DFT results

r²SCAN predicts that the (001) surface of KNbAs2O8 [P21/c] has an E_vac − E_VBM of 7.70 eV. In experiments on TlI (Cmcm), the ionisation energy is 5.6 eV (p-type). r²SCAN predicts that the (321) surface of CsCl-type TlI [Pm-3m] has an E_vac − E_VBM of 5.74 eV. r²SCAN gives a (102)-oriented surface of tetragonal NdZnSbO [P4/nmm] (remark: 4f levels left out) an E_vac − E_VBM of 3.52 eV. r2SCAN+rVV10 predicts that a (110)-oriented surface of tetragonal Ga2BiAs [I-42d] has an E_vac − E_VBM of 4.61 eV. r²SCAN predicts that a (110)-oriented surface of chalcopyrite BeSnAs2 has an E_vac − E_VBM of 5.15 eV. r2SCAN+U gives the (10-14) surface of La2MgNiO6 [R-3] (no spin) an E_vac − E_VBM of 6.36 eV. r²SCAN gives a (11-20)-oriented surface of rhombohedral Zn3BeSe4 [R3m] an E_vac − E_VBM of 6.01 eV. r²SCAN gives a (100)-oriented surface of tetragonal Mg5Al2Te8 [I-4m2] an E_vac − E_VBM of 5.64 eV. r2SCAN+rVV10 gives a (0001)-oriented surface of trigonal Mg2Al2Se5 [P-3m1] an E_vac − E_VBM of 5.18 eV. r2SCAN+rVV10 predicts that a (100)-oriented surface of tetragonal CaZnSn2As4 [I-4] has an E_vac − E_VBM of 4.89 eV. r²SCAN gives a (10-1)-oriented surface of two-layer pseudowollastonite (CaSiO3) an E_vac − E_VBM of 7.08 eV. r2SCAN+U predicts that a (100)-oriented surface of Ni2SiO4 spinel has an E_vac − E_VBM of 6.82 eV. r²SCAN predicts that a (0001)-oriented surface of trigonal Sr4Nb2O9 [P-3c1] has an E_vac − E_VBM of 2.67 eV. r2SCAN+rVV10 gives the (100) surface of AgPtPS2 [P21/c] an E_vac − E_VBM of 5.66 eV. r2SCAN+rVV10 gives a (011)-oriented surface of orthorhombic SrYCuTe3 [Cmcm] an E_vac − E_VBM of 4.86 eV. r²SCAN gives a (001)-oriented surface of monoclinic Li2SnO3 an E_vac − E_VBM of 5.05 eV.